Calculated properties

freestanding (111)-oriented monoclinic ZrO2 (P21/c) thin film with a thickness of 6 cation layers, bare, Ge_Zr doping, 1 per 49 Å² cell, dopants in the topmost cation layer by r2SCAN+rVV10 (remark: not checked against measurements; includes a lasting rearrangement of the host) => solution energy (taking up rutile GeO2 and giving off monoclinic ZrO2) 0.392 eV per Ge, change on doping in the vacuum-level step (face near the dopants minus far face) 0.40 eV